1. KPd2In3 (space group R-3m, no. 166): r2SCAN+rVV10 crystal density 6.29 g/cc, decomposition energy (negative if stable) 82 meV atom⁻¹, E_coh 3.34 eV/atom, electronic DOS g(E_F) 0.30 per eV per atom
2. CsCd2Zn2Sb3 (space group P6_3/mmc, no. 194): r2SCAN+rVV10 net spin moment 0.00 μ_B/atom
3. K2TiAs2 (space group Ibam, no. 72): GGA-PBE crystal density 2.85 g/cc, decomposition energy (negative if stable) -32 meV atom⁻¹, E_coh 3.25 eV/atom
4. YHSe (space group P-62m, no. 189): GGA-PBE net spin moment 0.00 μ_B/atom
5. YRh2Ge2 (space group I4/mmm): PBEsol, fully quasi-harmonic average linear CTE at 300 K from full quasi-harmonic PBEsol calculations 10.1 ×10⁻⁶ K⁻¹
6. TlSe-type KInS2 (space group I4/mcm): HSE06 hybrid DFT heat of formation -1.04 eV/atom
7. Au4IrO4 (space group C2/m, no. 12): r2SCAN meta-GGA volume per atom 15.1 Å³ per atom
8. V4C2N (space group P4_122, no. 91), compare: mixture: RPBE against the same mixture RPBE reaction energy for formation from the competing phases 31 meV atom⁻¹